| Crystal | Symmetry | Theory | Cohesive energy E_coh [eV per atom] | lab value |
|---|---|---|---|---|
| FeSi-type PdGa | - | DFT-r2SCAN | 4.12 | - |
| pyrite-type RuS₂ | Pa3̄, cubic | r2SCAN+rVV10 | 5.02 | cohesive energy = 4.88 eV per atom |
| BaFeF₄ | Cmc2₁, orthorhombic | DFT-r2SCAN | 4.99 | - |
| Pd3Si | Pnma | DFT-r2SCAN | 4.84 | - |
| scheelite SrWO₄ | I4₁/a, tetragonal | DFT-r2SCAN | 6.39 | - |
| MnP-type PtGe | - | DFT-r2SCAN | 5.25 | - |
| KFeO₂ | Pbca, orthorhombic | DFT-r2SCAN | 4.60 | - |
| pyrite-type ZnS₂ | - | r2SCAN+rVV10 | 3.15 | - |
| OsO4 | C2/c | DFT-r2SCAN | 4.92 | - |
| Ni3Sn-type LaAl₃ | - | DFT-r2SCAN | 4.16 | - |
| rock-salt EuTe | - | DFT-r2SCAN | 4.21 | - |
| SnGeS₃ | P2₁/c, monoclinic | DFT-r2SCAN | 3.65 | - |
| LiClO4 | Pnma | DFT-r2SCAN | 2.97 | - |
| bytízite (Cu₃SbSe₃) | - | r2SCAN+rVV10 | 3.50 | - |
| Magnéli phase Ti₄O₇ | - | DFT-r2SCAN | 6.78 | cohesive energy = 6.5843 eV per atom (triclinic, 0 K) |
| Bi4Ge3O12 | I-43d | DFT-r2SCAN | 4.49 | - |